Computed values

r²SCAN predicts that a Zr5Fe4Co(110) slab in P4/mmm, no. 123 (6.6 Å film) has a calculated band-gap energy of 0.00 eV. r²SCAN predicts that Pb4Sn2S2Te3Se in Cm has a calculated band-gap energy of 0.40 eV.